orthorhombic Ba₃Pd₂Au₂Ge₄ (space group No. 71)
functional: DFT (r2SCAN)
mean Bader effective charge QB of Ba: 1.32 e
mean Bader effective charge QB of Pd: -0.56 e
mean Bader effective charge QB of Au: -0.90 e
mean Bader effective charge QB of Ge: -0.26 e

La5Cu4As4O4Cl2 (space group I4/mmm)
functional: DFT (r2SCAN)
mean Bader effective charge QB of La: 1.97 e
mean Bader effective charge QB of Cu: 0.14 e
mean Bader effective charge QB of As: -0.86 e
mean Bader effective charge QB of O: -1.34 e
mean Bader effective charge QB of Cl: -0.79 e